Computed values

At the r2SCAN+rVV10 level, the reaction N-H* + SiH2(NHtBu)2 → N-SiH(NHtBu)2* + H2 (first ligand exchange) on β-Si3N4(0001) with 6.0 NH2 and 6.0 NH per nm² (1.50 nm² cell) shows a Si–N interatomic distance for the new bond in the product structure of 1.73 Å.